Simulation summary

At the r²SCAN+rVV10 level, MgYScHfO6 (space group R3) shows a mixing energy relative to MgY2HfO6 and MgSc2HfO6 in the R3 structure of 16.46 meV per atom.
At the DFT-PBEsol level, YRhC2 (space group Amm2) (-1% uniaxial deformation along [010]) (remark: without LO-TO splitting) shows a highest optical phonon frequency at Γ of 1414 1/cm.
According to GFN1-xTB (tight binding), Al5P2As2Sb (space group R3m) (P = 3 GPa) has a lowest optical phonon frequency at Γ (imaginary shown as negative) of -32.00 1/cm.
At the DFT-PBEsol level, Mo2TaVC4 (space group R-3m) shows a lowest optical phonon frequency at Γ (imaginary shown as negative) of 73.79 1/cm.
According to TASK, Ag2HgSiTe4 (space group I-42m) has a conduction-band effective mass of 0.08 m_0.
According to DFT-PBEsol, Cd4ZnSe5 (space group I-4m2) (remark: doubtful) has a mean high-frequency relative permittivity of 8.069, a lattice thermal conductivity at 300 K, averaged over x, y and z of 5.101 W/m-K, a κL perpendicular to c at 300 K of 5.505 W/m-K, a κl,avg (300 K, no isotope scattering) of 5.190 W/m-K and a directionally averaged long-wavelength refractive index of 2.841.
At the mBEEF level, CdBe4Te5 (space group I-4m2) shows a computed lowest direct band-gap energy E_dir of 2.320 eV.
According to DFT-PBEsol, CaMgPt2O6 (space group R3) has a hole eff. mass (directional harmonic avg.) of 1.927 m_0, a Hill-averaged shear modulus GH of 68.26 GPa, a Hill Young's modulus EH of 181.7 GPa, a c11 of 292.8 GPa and a c12 of 154.7 GPa.
According to DFT (LDA), Sr2Au3Ge (space group R-3m) has an electronic DOS in a window of about ±0.2 eV centered on the Fermi energy of 0.402 states/eV per atom.
At the DFT-r2SCAN level, AlCoRuNi (space group Pmmm) (remark: doubtful; without LO-TO splitting) shows a highest optical phonon frequency at Γ of 396 1/cm.
According to DFT-HSE06, Cd2ZnTe3 (space group P3m1) has a computed band gap of 1.55 eV.
At the DFT-r2SCAN level, Ca4NPSe (space group Cmcm) shows a hole eff. mass (directional harmonic avg.) of 0.394 m_0 and a frequency of the highest optical mode at Γ in the computed cell of 533.5 1/cm.
According to SG4, In2AlP2As (space group I-4m2) (remark: doubtful) has a mean high-frequency relative permittivity of 11.32 and a directionally averaged long-wavelength refractive index of 3.365.
According to DFT-r2SCAN, LiScPtSn (space group F-43m) has an enthalpy of formation of -1.02 eV atom⁻¹.
According to DFT-PBEsol, MgBe3S2Te2 (space group R3m) has an enthalpy of formation of -0.62 eV atom⁻¹.
According to DFT-PBEsol, MgCu2Te2 (space group R-3m) has a c44 of 2.91 GPa.